Simulation summary

| Formula | Space group | Case | Method | Result |
|---|---|---|---|---|
| ordered Al0.75Ga0.25Sb0.5As0.5 | Fmm2, no. 42 | (001) biaxial strain, ε = -0.8% | DFT-PBE | calculated band gap 0.5 eV |
| chalcopyrite copper gallium diselenide | - | +0.5% axial strain in the [110] direction | MACE-MPA-0 (machine-learned potential) | lowest optical phonon at the zone centre (negative if imaginary) 64.31 cm⁻¹ |
| ordered Ge0.25Sn0.75C | R3m, no. 160 | - | DFT-PBEsol | formation energy 1.0 eV/atom |
| Pb2CGe | Cm, no. 8 | - | DFT-PBE | volume 24 Å³/atom |